First-principles data

With r2SCAN, we obtain for Sr2CaMg5 (No. 139) a zz component of the Sr electric-field-gradient tensor in its principal axis system of -2.52 ×10²¹ V/m², an asymmetry parameter of the electric field gradient at Sr of 0.00, a magnitude of e²qQ/h at the Sr site of 18.6 MHz, a highest NQR transition frequency for Sr of 3.10 MHz, a zz component of the Ca electric-field-gradient tensor in its principal axis system of -0.20 ×10²¹ V/m² and an asymmetry parameter of the electric field gradient at Ca of 0.00. With r2SCAN, we obtain for LaRu2Si (Cmcm) (remark: metallic, and in good metals electrons carry most of the heat) a bulk-to-shear modulus ratio of 2.78, a longitudinal acoustic velocity of 5.10 km/s, a S-wave velocity VS of 2.51 km/s, a Debye-averaged speed of sound of 2.82 km/s, a ΘD of 315 K and a minimum lattice contribution to the thermal conductivity of 0.79 W m-1 K-1. With r2SCAN+rVV10, we obtain for GdIrI6 (No. 5) a magnetic moment on the gadolinium atom of 7.00 Bohr magnetons. With r2SCAN+SOC, we obtain for Cs2CdH4 (No. 62) a spin-splitting energy ΔE (VB) of 0.00 meV, a coefficient α of the SOC-induced valence-band spin splitting of 0.00 eV Å, an energy separation of the spin-split conduction bands of 0.00 meV and a spin-splitting parameter α of the conduction band of 0.00 eV Å. Calculations on HfIr7 (Fm-3m) with r2SCAN yield an elastic constant C11 of 541 GPa, an elastic constant C12 of 232 GPa and an elastic constant C44 of 255 GPa. Calculations on C10H9O3N2Cl·H2O (No. 1) with r2SCAN+rVV10 yield an electron effective mass in a direction tilted 25 degrees from the a axis of 1.5 m_e, an electron effective mass along an axis tilted 19 degrees from [1−11] of 2.8 m_e and an effective electron mass along a direction 16° from [010] of 8.9 m_e. Calculations on C15H19CuN3O2 (No. 2) with r2SCAN+rVV10 shifted to the HSE06 gap yield a refractive index for 589 nm light polarised at an angle of 31° to the a-axis of 1.60, a refractive index n for 589 nm light polarised at 5° to the c axis of 1.98 and a refractive index at 589 nm in a direction 34° from the b axis of 2.06. With r2SCAN, we obtain for Hf5Si3 (No. 140) an interband part of Im ε(ω) at a photon energy of 3 eV of 13 and an interband part of Im ε(ω) at a photon energy of 5 eV of 12. Calculations on AgScP2S6 (No. 163) with r2SCAN+rVV10 shifted to the HSE06 gap yield a n⊥c (λ = 589 nm) of 2.76 and a refractive index nc at 589 nm of 2.43. With r2SCAN, we obtain for germanium oxide (GeO2) (No. 182) a density-of-states mass of conduction electrons of 0.46 m_e, an electron effective density of states (Nc) at 300 K of 7.9e+18 cm⁻³, an energy difference between the first and second conduction bands of 1.60 eV, a valence-band hole effective mass of 3.6 m_e, a hole DOS effective mass of 5.5 m_e and an effective DOS Nv (T = 300 K) of 3.2e+20 cm⁻³. Calculations on WNi4Ru (No. 216) with r2SCAN yield a mean Bader charge on tungsten atoms of 0.91 e, a mean Bader charge on nickel atoms of -0.17 e and a mean Bader charge on ruthenium atoms of -0.22 e. With r2SCAN+rVV10, we obtain for KNaCe2S4 (Imma) an occupation n_3p per K atom of 6.0, a band center ε_3p − E_VBM of occupied K states of -14.25 eV, an occupation n_5d per Ce atom of 1.7, an occupation n_4f per Ce atom of 1.2, a band center ε_4f − E_VBM of occupied Ce states of -0.45 eV and an occupation n_3p per S atom of 4.8. With r2SCAN, we obtain for Zr2TiNiPd3As4 (No. 6) a mean atomic volume of 17.1 Å3/atom. Calculations on Tl2CdU2Se6 (No. 12) with r2SCAN+rVV10 yield a formation enthalpy of -1.07 eV per atom. With r2SCAN+U, we obtain for Rb2MgNiF6 (No. 123) a formation energy relative to the convex hull of 1 meV atom⁻¹ and a crystal density of 4.54 g/cm3. With r2SCAN, we obtain for Ti5B6 (No. 65) a bulk modulus B of 226 GPa. Calculations on C36H36N2O3Zn (No. 5) with r2SCAN+rVV10 yield an energy spacing of the two uppermost valence bands of 0.08 eV. Calculations on AuIrS2 (No. 13) with r2SCAN yield an average Bader volume of Au of 24.6 Å^3, an average Bader volume of Ir of 15.6 Å^3 and an average Bader volume of S of 17.3 Å^3. Calculations on Zr3Ir2PdZnGa2 (Amm2) with r2SCAN yield a density of states at the Fermi energy of 0.44 per eV per atom. Calculations on CuMg30MnO32 (P4/mmm) with r2SCAN+U yield a rigidity modulus of 121 GPa, a Young's modulus of 293 GPa, a Poisson's ratio ν of 0.21, a crystal density of 3.77 g/cm3, a bulk modulus of 167 GPa and a universal anisotropy index A^U of 0.42. Calculations on CoZnSn (No. 63) with r2SCAN yield an average Bader volume of Co of 13.5 Å^3, an average Bader volume of Zn of 12.7 Å^3 and an average Bader volume of Sn of 19.8 Å^3. With HSE06, we obtain for HfZr2Sn4Sb2 (No. 5) a computed band gap with SOC of 0.00 eV. Calculations on Hf6In2N (P-3m1) with r2SCAN yield a bare plasma frequency ωpl of 2.34 eV, a √⟨v_F²⟩ of 2.60 ×10⁵ m/s, an electrical resistivity times electron MFP of 26.3 ×10⁻¹⁶ Ω m², a plasma frequency along the direction where it is lowest of 2.31 eV, a max. plasma freq. of 2.39 eV and a ρ0λ along the best axis of 25.8 ×10⁻¹⁶ Ω m². With r2SCAN, we obtain for Ba2PtZrO6 (No. 225) a Pt–O nearest-neighbor distance of 2.02 angstrom, a Zr–O nearest-neighbor distance of 2.08 angstrom and a Ba–O nearest-neighbor distance of 2.90 angstrom.